Simulation summary

crystal	functional	remark	result
AgGaS2(110) [I-42d] with a Se(10-10) [P3121] overlayer	r2SCAN+rVV10 with HSE06 band edges	-	valence band offset Ev(film) − Ev(substrate) 0.35 eV; conduction band offset Ec(film) − Ec(substrate) -0.34 eV
interface between crystalline MoPd and a-HfO2, interfacial oxygen 7 nm⁻²	r2SCAN meta-GGA	a learned potential made the glass	vacuum WF of the gate electrode with the dielectric removed 5.826 eV; unrelaxed W_sep 2.341 J/m^2